ordered InP0.25As0.75 [I-42m, tetragonal] by PET-OMAD-S (machine-learned potential) → Voigt–Reuss–Hill shear modulus 26.89 GPa, Young's modulus (Voigt–Reuss–Hill average) 69.45 GPa, elastic stiffness constant C11 78.38 GPa, elastic stiffness constant C12 44.10 GPa, elastic stiffness constant C13 44.00 GPa, elastic stiffness constant C33 78.13 GPa
NaCdIrH6 (sodium cadmium iridium hydride) [F-43m, cubic] by MACE-MPA-0 (machine-learned potential) → Voigt–Reuss–Hill shear modulus 28.86 GPa, Young's modulus (Voigt–Reuss–Hill average) 75.19 GPa, elastic stiffness constant C11 104.0 GPa, elastic stiffness constant C12 43.29 GPa, elastic stiffness constant C44 27.92 GPa, Voigt-Reuss-Hill Poisson ratio ν_VRH 0.303